Crystal & Symmetry & Functional & Result \\
\hline
LaHfFe10 & Pmmm & DFT (r2SCAN) & La atomic magnetic moment μ(La) -0.31 μB; Hf atomic magnetic moment μ(Hf) -0.53 μB \\
Fe2Pd9Te & P4/mmm & DFT (r2SCAN) & cell volume per atom 15.2 Å^3/atom \\
Cs2MgMnCl6 & Fm-3m & hybrid DFT (HSE06) & calculated Eg 5.13 eV \\
Bi4HgSeS6 & C2/m, no. 12 & r2SCAN+rVV10 & formation energy relative to the convex hull 13 meV/atom; cohesive energy (E_coh) 3.08 eV per atom; density 7.01 g/cm^3; SOC-corrected formation energy -0.308 eV per atom \\